Computed values

rev-vdW-DF2//r2SCAN+rVV10 run on non-crystalline SiO₂ with 4.1 surface OH groups per square nanometer, reaction O-H* + Hf(MeCp)2Me(OMe) → O-Hf(MeCp)2Me* + MeOH (Hf(MeCp)2Me(OMe) = methoxo(methyl)bis(methylcyclopentadienyl)hafnium) at a full inhibitor layer of bis(dimethylamino)dimethylsilane (bound by SiMe2(NMe2)2 + H* → SiC4H12N* + C2H7N; 2.1 per nm²), 1.45 nm² supercell (remark: not checked against measurements; one patch of a glass that a learned potential made; the slab has a lower form) finished: ETS relative to the separated reactants = 0.78 eV, activation energy from the adsorbed state = 1.66 eV, change in transition-state energy on inhibition, inhibited minus uninhibited, most favourable site on each surface = 1.51 eV, energy of the adsorbed products relative to the separated reactants = 0.80 eV, reaction energy between isolated reactants and isolated products = 1.02 eV
rev-vdW-DF2//r2SCAN+rVV10 run on non-crystalline Al₂O₃ with 7.2 surface OH groups per square nanometer, reaction [C2H3O2]* + MoO2Cl2 → Cl* + [C2H3O2]MoO2Cl* at a full inhibitor layer of acetic acid (bound by AcOH + OH* → C2H3O2* + H2O; 5.4 per nm²), less one molecule per cell,, 1.11 nm² supercell (remark: not checked against measurements; one patch of a glass that a learned potential made; the reference layer relaxed to a lower form; the slab has a lower form) finished: ETS relative to the separated reactants = 0.47 eV, activation energy from the adsorbed state = 1.36 eV, energy of the adsorbed products relative to the separated reactants = 0.08 eV
RPBE//r2SCAN+rVV10 run on non-crystalline Si₃N₄ with surface concentrations [NH₂] = 4.3 nm⁻² and [NH] = 4.3 nm⁻², etch step (*N)2(*NH)Si(NH2) + HF(g) + HF(g) → (*N)(*NH)SiF(NH2) + *NH + HF(g) (HF breaking the Si-N back bond (to *N), with a second HF as the proton's relay), surface Si with pre-reaction bonds to N of 1.71, 1.71, 1.81 and 1.85 Å, of which the 1.81 Å one breaks, lateral cell area 1.16 nm² (remark: r2SCAN+rVV10 missed its lab check on barriers; a higher saddle may lie on the way; its edge-sharing tetrahedra may be unusually reactive; one patch of a glass that a learned potential made; one site of one small amorphous model; the surface is metastable, as it has a lower form) finished: TS energy relative to isolated reactants = 0.49 eV, energy barrier for the back reaction from the adsorbed product complex = 1.36 eV
r2SCAN+rVV10 run on bare Ru(0001), reaction RuCp2 → C10H9Ru* + H* (by C-H scission; RuCp2 = bis(cyclopentadienyl)ruthenium) at a full inhibitor layer of 3-hexyne (bound by hexyne → C6H9* + ½ H2; 3.2 per nm²), less one molecule per cell,, 1.57 nm² cell (remark: not checked against measurements; an unconfirmed saddle) finished: ETS relative to the separated reactants = 0.60 eV, activation energy from the adsorbed state = 1.19 eV, change in transition-state energy on inhibition, inhibited minus uninhibited, most favourable site on each surface = 2.68 eV